m-ZrO2, Mo_Zr, charge 0, spin 1, about C1 symmetry, nucleus: Zr with 7 O at 2.05 to 2.28 Å, 3.43 Å from the atom with the most spin / DFT-HSE06 (remark: hardly checked against measurements for such a metal; the isotropic part lacks core polarization) / axial ⁹¹Zr hyperfine coupling b (A∥ = a + 2b): -0.43 MHz